Calculated properties

Formula, System, Functional, Remark, Shortest Ge-Ge bond distance [angstrom], Upper end of the Ge–Ge bond-length range [angstrom], Distance from surface Ge to the bonded B atom of the adsorbate [angstrom]
bare Ge(100) slab with p(2×2) dimer buckling, "surface Ge atom (bonded to 3 Ge, and to B of the adsorbate; 0.4 Å below the adsorbate-free surface's top heavy atom) beside intact adsorbed BCl3, surface coverage 0.78 nm⁻²", r2SCAN+rVV10, "partly dissociated, with a bond stretched by over 18%; at best metastable, as a reacted form is lower", 2.43, 2.50, 2.11